First-principles data

According to r2SCAN+D3(BJ), NbW3S7Se (P3m1) (-0.8% uniaxial strain along [11-20]) has an average strain perpendicular to the loading direction of 0.154 %.
At the GFN1-xTB (tight binding) level, HfTi3N4 (Pm-3m) shows a volume per atom of 9 Å³ per atom.